Calculated properties

Calculations on Al2BeSiN4 (#121) with r²SCAN yield an E_f of -1.5 eV atom⁻¹.
Calculations on ZnZrCl6 (P-31c) with r²SCAN+rVV10 yield an E_f of -1.9 eV atom⁻¹.